| crystal | symmetry | method | atomic volume [A^3/atom] |
|---|---|---|---|
| CoYGeO5 | Pbam, #55 | r2SCAN | 10.6 |
| KBa5PoB3O9 | P63mc, #186 | HSE06 | 19.9 |
| In2ScO2 | R-3m, #166 | r2SCAN | 17.0 |
| CuZrH | P4/nmm, #129 | r2SCAN | 12.2 |